First-principles data

GGA-PBEsol gives Cd2Mg3ZnS6 (Pm) a hole eff. mass (directional harmonic avg.) of 0.518 m0 and a ΔH_mix relative to CdZn2S3 (R3m) and CdMg2S3 (R3m) of 4.096 meV/atom.
SCAN+rVV10 gives Mg2NH (Fd-3m) (remark: doubtful) a hole eff. mass (directional harmonic avg.) of 1.165 m0.
r2SCAN+D3(BJ) predicts that GdSI (Pmmn) has a hole eff. mass (directional harmonic avg.) of 0.903 m0 and a maximum spin magnetic moment on a single atom of 6.768 μB.
r²SCAN predicts that SrZn2Sb2O8 (P-3) (remark: doubtful) has a hole eff. mass (directional harmonic avg.) of 5.317 m0.
r²SCAN gives ordered LiBa0.5Sr0.25Ca0.25Bi (C2/m) a hole eff. mass (directional harmonic avg.) of 0.153 m0, a shear modulus (VRH average) of 23.75 GPa, a Young's modulus (Voigt–Reuss–Hill average) of 56.73 GPa, a ΔH_mix relative to Li2BaSrBi2 (P-3m1) and Li2BaCaBi2 (P-3m1) of 6.369 meV/atom, a VRH Poisson's ratio of 0.195 and a longitudinal wave velocity of the polycrystalline aggregate of 3.298 km/s.
GGA-PBEsol gives Cu2ScAlSe4 (Fmm2) (remark: doubtful) a hole eff. mass (directional harmonic avg.) of 0.844 m0.
r²SCAN gives LiAuHg4In2S8 (Pm) a hole eff. mass (directional harmonic avg.) of 2.344 m0.
r²SCAN predicts that RbLiPbCl6 (P312) (remark: doubtful) has a hole eff. mass (directional harmonic avg.) of 6.837 m0.
GGA-PBEsol gives Sn2BO3Br (P321) a hole eff. mass (directional harmonic avg.) of 0.976 m0.
HSEsol predicts that BaSiSe3 (C2/m) (remark: doubtful) has a hole eff. mass (directional harmonic avg.) of 1.029 m0.
WC predicts that Al2S2Te (I41md) has a hole eff. mass (directional harmonic avg.) of 1.639 m0.
MS-B86bl predicts that MgZrRhIn (F-43m) has a hole eff. mass (directional harmonic avg.) of 0.756 m0.
rVV10 gives an isolated sheet of ordered Sn0.6Ge0.4SSe (Cm) (1L) a hole eff. mass (directional harmonic avg.) of 0.513 m0.
GGA-PBEsol predicts that BaSrMgH6 (P3m1) has a hole eff. mass (directional harmonic avg.) of 0.864 m0, a shear modulus (VRH average) of 35.99 GPa, a Young's modulus (Voigt–Reuss–Hill average) of 85.23 GPa, a largest normal-mode wavenumber at the simulation cell's Brillouin-zone center of 1245 cm^-1, a median optical excitation energy of 5.597 eV and a ΔH_mix relative to Ba2MgH6 (P-3m1) and Sr2MgH6 (P-3m1) of 10.00 meV/atom.
r²SCAN gives CdNbVO6 (Amm2) (remark: doubtful) a hole eff. mass (directional harmonic avg.) of 2.109 m0.
GGA-PBEsol gives Ga6P5Sb (Cm) a hole eff. mass (directional harmonic avg.) of 0.185 m0, a shear modulus (VRH average) of 46.80 GPa, a Young's modulus (Voigt–Reuss–Hill average) of 115.4 GPa, a VRH Poisson's ratio of 0.233 and an empirically estimated Vickers hardness of 7.067 GPa.
TM gives ordered Na0.5Li0.5CaInF6 (P3) (remark: doubtful) a hole eff. mass (directional harmonic avg.) of 6.086 m0.
GGA-PBEsol predicts that CdAl4P4S (Cm) has a hole eff. mass (directional harmonic avg.) of 0.403 m0 and a median optical excitation energy of 4.768 eV.
LDA gives SbAsSe4 (Cm) a hole eff. mass (directional harmonic avg.) of 0.224 m0.
r²SCAN gives ZrMnIrGe (F-43m) a hole eff. mass (directional harmonic avg.) of 0.312 m0.
LDA predicts that ordered GeS0.5Se0.5 (Pmc2_1) has a hole eff. mass (directional harmonic avg.) of 0.328 m0.
GGA-PBEsol predicts that ordered Ba2Zn0.75Hg0.25O3 (P1) (remark: doubtful) has a hole eff. mass (directional harmonic avg.) of 2.011 m0.
TM gives Ca8BiSbTe4Br2 (C222) a hole eff. mass (directional harmonic avg.) of 0.320 m0 and a median optical excitation energy of 4.188 eV.
r²SCAN gives InAlGa3P3As2 (Cm) a hole eff. mass (directional harmonic avg.) of 0.226 m0 and a ΔH_mix relative to InAl4P3As2 (Imm2) and InGa4P3As2 (Imm2) of 5.523 meV/atom.
HSE06+D3 gives ordered Sn0.5Ge0.5SSe (P1) (remark: doubtful) a hole eff. mass (directional harmonic avg.) of 0.558 m0.
r²SCAN gives SrV2O6 (C2/m) a hole eff. mass (directional harmonic avg.) of 1.627 m0.
BEEF-vdW predicts that ordered Zr0.5Ti0.5S2 (P2/m) has a hole eff. mass (directional harmonic avg.) of 0.323 m0.
r²SCAN predicts that Fe4AsP3Se4 (P1) has a hole eff. mass (directional harmonic avg.) of 1.238 m0 and a ΔH_mix relative to FePSe (P21/c) and FeAsSe (P21/c) of 8.336 meV/atom.
GGA-PBEsol predicts that Y2SSeH2 (P-3m1) has a hole eff. mass (directional harmonic avg.) of 0.205 m0, a shear modulus (VRH average) of 72.84 GPa, a Young's modulus (Voigt–Reuss–Hill average) of 173.6 GPa, a stiffness matrix element C11 of 194.8 GPa and a stiffness matrix element C12 of 50.38 GPa.
HSE06 gives RbAgS3 (C2/c) a hole eff. mass (directional harmonic avg.) of 2.621 m0.
LDA predicts that Ba2PdSe (R-3m) has a hole eff. mass (directional harmonic avg.) of 0.374 m0.
MGGAC gives BaPdO3 (P63mc) a hole eff. mass (directional harmonic avg.) of 3.351 m0.